Calculated properties

With HSE06, we obtain for BiInPt2Hf2 (space group I-42d, No. 122) a calculated band gap E_g of 1.05 eV. Calculations on VTl3Se2S2 (space group Fmm2, No. 42) with r2SCAN+rVV10 yield a shortest V–S distance of 2.14 Å, a shortest V–Se distance of 2.29 Å and a shortest Tl–S distance of 3.04 Å. With r2SCAN+rVV10, we obtain for KBi(C2O4)2·5H2O (space group Fdd2) a formation enthalpy of -1.24 eV/atom. With r2SCAN+U+rVV10 shifted to the HSE06 gap, we obtain for manganese tetrafluoride (space group P21/c, No. 14) an energy at which direct absorption first reaches 1 per micrometre of 4.52 eV, a calculated optical absorption onset relative to E_g of 0.05 eV, an energy at which direct absorption first reaches 10 per micrometre of 5.35 eV, a 589 nm absorption coefficient due to k-conserving transitions of 0.00 per μm and a η_max of an ideal 0.5 μm thick solar cell (direct transitions only) of 0.0 %. With r2SCAN+rVV10, we obtain for La6P3OS2 (space group C2/m, No. 12) a real part ε_1 of the complex permittivity for 633 nm light of 4.5 and an Im(ε) at 633 nm of 1.0. With r2SCAN+U+rVV10 shifted to the HSE06 gap, we obtain for RbMnRhCl6 (space group P312) an energy at which direct absorption first reaches 1 per micrometre of 3.34 eV, a calculated optical absorption onset relative to E_g of 0.09 eV, an energy at which direct absorption first reaches 10 per micrometre of 3.59 eV, a 589 nm absorption coefficient due to k-conserving transitions of 0.00 per μm and a η_max of an ideal 0.5 μm thick solar cell (direct transitions only) of 2.0 %. With r2SCAN shifted to the HSE06 gap, we obtain for SnMgF4 (space group C2/c, No. 15) an energy at which direct absorption first reaches 1 per micrometre of 5.01 eV, a calculated optical absorption onset relative to E_g of 0.44 eV, an energy at which direct absorption first reaches 10 per micrometre of 5.17 eV, a 589 nm absorption coefficient due to k-conserving transitions of 0.00 per μm and a η_max of an ideal 0.5 μm thick solar cell (direct transitions only) of 0.0 %. Calculations on MoCaSiO5 (space group C2/c, No. 15) with r2SCAN+U yield a B/G ratio of 2.32, a longitudinal acoustic velocity of 6.92 km s⁻¹, a shear-wave speed c_s of 3.62 km s⁻¹, an average sound velocity of 4.05 km s⁻¹, a characteristic Debye temperature Θ of 524 K and a minimum phonon thermal conductivity of 1.5 W/m·K. Calculations on CrZnSi4O10 (space group P4/ncc, No. 130) with HSE06 yield a calculated min. direct gap of 4.44 eV. Calculations on FeGeAsO (space group Pmc21, No. 26) with r²SCAN yield an iron 3d occupation number per atom of 6.2, an occupied Fe 3d band centre relative to E_F of -4.14 eV, a germanium 4s occupation number per atom of 1.6, an occupied Ge 4s band centre relative to E_F of -6.80 eV, a germanium 4p occupation number per atom of 1.9 and an occupied Ge 4p band centre relative to E_F of -3.32 eV. With r²SCAN, we obtain for MnCuZn6 (space group P4/mmm) a formation enthalpy of -0.07 eV/atom. With r²SCAN, we obtain for PtNb2Ti (space group Ama2, No. 40) a plasma frequency of 3.28 eV, an rms electron group velocity at E_F of 3.45 ×10⁵ m/s, a bulk resistivity × electron mean free path of 16.7 ×10⁻¹⁶ Ω m², a min. plasma freq. of 3.11 eV, a highest plasma frequency ω_p in any direction of 3.39 eV and a figure of merit ρλ along the optimal transport axis of 15.5 ×10⁻¹⁶ Ω m². With r²SCAN, we obtain for CsCe2NiS5 (space group Immm) a principal EFG component V_zz at the Cs site of 5.43 ×10²¹ V/m², a cesium electric field gradient (EFG) asymmetry parameter of 0.86, an unsigned quadrupole coupling constant (QCC) of Cs of 0.451 MHz, a highest Cs NQR frequency of 0.089 MHz, a principal EFG component V_zz at the Ni site of -7.98 ×10²¹ V/m² and a nickel electric field gradient (EFG) asymmetry parameter of 0.20. Calculations on Y7Co2S2 (space group Imm2) with r²SCAN yield a (ρλ)_max (worst transport axis) of 136 ×10⁻¹⁶ Ω m². With r2SCAN+U+rVV10, we obtain for NiNaRb2Br6 (space group R-3m, No. 166) a rubidium 4p occupation number per atom of 6.0, an occupied Rb 4p band centre relative to E_F of -9.33 eV, a nickel 3d occupation number per atom of 8.3, an occupied Ni 3d band centre relative to E_F of -3.40 eV, a bromine 4p occupation number per atom of 5.6 and an occupied Br 4p band centre relative to E_F of -1.39 eV. Calculations on UNa2Cl6 (space group P42/mnm, No. 136) with r2SCAN+U yield a depth of the other spin channel's band edge below the valence band maximum of 1.18 eV and an energy of the other spin channel's band edge above the conduction band minimum of 0.93 eV. With r²SCAN, we obtain for Nb3Si(PO4)6 (space group R3) a density-of-states mass of conduction electrons of 5.7 m_e, an effective density of states at the conduction band edge at 300 K of 3.4e+20 per cm³, an energy separation to the next conduction band of the same spin of 0.00 eV, an energy separation to the opposite-spin conduction band minimum of 0.11 eV, an effective mass of a hole (m*_h) of 13 m_e and a hole density-of-states effective mass of 4.2 m_e. Calculations on WCdLiF8 (space group I-4, No. 82) with r2SCAN+U yield a Curie–Weiss temperature of -1.4 K. With r2SCAN shifted to the HSE06 gap, we obtain for TiYCe2N5 (space group Cmc21, No. 36) a long-wavelength refractive index of 2.96, an optical dielectric constant of 8.73, a RI at 589 nm of 3.41, a double refraction at long wavelengths of 0.088, a birefringence at 589 nm of 0.128 and an energy at which direct absorption first reaches 1 per micrometre of 2.40 eV. With r²SCAN, we obtain for Ba2PdAg3 (space group Fmmm) a (ρλ)_max (worst transport axis) of 37.4 ×10⁻¹⁶ Ω m². Calculations on Sc6GeS5 (space group C2/m, No. 12) with r²SCAN yield a CIELAB lightness of 60, a CIELAB a* (+ red, − green) of -9, a b* coordinate in CIELAB colour space of -7 and a C* value in CIELAB color space of 11. Calculations on ZnPt9Sb2 (space group P4/mmm, No. 123) with r²SCAN yield an imaginary part of the dielectric constant due to interband transitions at 3 eV of 24 and an imaginary part of the dielectric constant due to interband transitions at 5 eV of 7.7. With r2SCAN+rVV10, we obtain for meyerhofferite (CaB3O3(OH)5·H2O) an elastic stiffness C45 of 8.8 GPa, an elastic stiffness C46 of -6.2 GPa and an elastic stiffness C56 of -2.7 GPa. With r²SCAN, we obtain for silver copper sulfide (space group Cmcm, No. 63) an average QTAIM atomic volume of Ag of 21.1 Å3, an average QTAIM atomic volume of Cu of 13.5 Å3 and an average QTAIM atomic volume of S of 20.4 Å3.